HSE06 run on orthorhombic GaTi5 (space group Cmmm, orthorhombic) finished: formation energy from the elements = -0.18 eV atom⁻¹
MACE-MPA-0 (machine-learned potential) run on trigonal VTiN (space group P3m1, trigonal) finished: formation energy from the elements = -1.11 eV atom⁻¹
LDA run on cubic AlPtW6 (space group Pm-3, cubic) finished: formation energy from the elements = -0.07 eV atom⁻¹
r2SCAN+rVV10 run on orthorhombic RuTa3 (space group Cmcm, orthorhombic) finished: formation energy from the elements = -0.27 eV atom⁻¹
rev-vdW-DF2 run on orthorhombic Bi2SnSr2 (space group Cmc2_1, orthorhombic) (remark: doubtful: it includes the strain energy of another functional's geometry) finished: formation energy from the elements = -0.63 eV atom⁻¹
vdW-DF3-opt2 run on orthorhombic ordered In0.8Ga0.2P (space group Imm2, orthorhombic) (remark: doubtful: it includes the strain energy of another functional's geometry) finished: formation energy from the elements = -0.22 eV atom⁻¹
MACE-MPA-0 (machine-learned potential) run on monoclinic ordered Ba0.5Sr1.5MgSbAs (space group Cm, monoclinic) finished: formation energy from the elements = -0.97 eV atom⁻¹
r2SCAN+D3(BJ) run on trigonal Al3Ga3P2Sb4 (space group P3m1, trigonal) (remark: doubtful: it includes the strain energy of another functional's geometry) finished: formation energy from the elements = -0.26 eV atom⁻¹